Simulation summary

When the reaction O-H* + RuO4 → O-RuO3(OH)* at a full inhibitor layer of pivalic acid (bound by tBuCOOH + OH* → C5H9O2* + H2O; 2.8 per nm²) on a-SiO₂ slab with 4.1 surface OH per nm² (1.45 nm² periodic slab, gas held at 10 Pa) is calculated with transition-state theory on rev-vdW-DF2//r²SCAN+rVV10 (remark: not checked against measurements; one patch of a glass that a learned potential made; the product can fall back, so it assumes a further step that takes 1 s; the slab has a lower form; with estimated vibrations), the log₁₀ of the net reaction rate per surface site (s⁻¹) at 150 °C, side reactions ignored is -22.1, the log₁₀ of the net reaction rate per surface site (s⁻¹) at 250 °C, side reactions ignored is -20.2 and the log₁₀ of the net reaction rate per surface site (s⁻¹) at 350 °C, side reactions ignored is -18.9.